Computed values

K2PbSnO3 in C2, #5 was studied in PBEsol, where its shortest K–neighbor distance in the first coordination shell equals 2.780 Å and its distance from potassium to the furthest atom in its first coordination sphere equals 3.000 Å.
Within LDA, RbKH4N2 in Pm, #6 is found to have a shortest K–neighbor distance in the first coordination shell of 2.758 Å and a distance from potassium to the furthest atom in its first coordination sphere of 3.014 Å.